Calculated properties

Compound, Space group, Method, Remark, Harmonic average of the effective mass of holes over crystal directions [mₑ]
cubic ordered CsSr0.5Ca0.5Cl3, "Fm-3m, #225", r2SCAN, doubtful, 1.973
orthorhombic MgZnGeO4, "Imma, #74", HLE16, doubtful, 1.938
tetragonal RbCuCl2 (rubidium copper chloride), "P4/nmm, #129", PBEsol, doubtful, 1.955
monoclinic ordered Mo0.75W0.25O3, "Pm, #6", HISS, doubtful, 1.328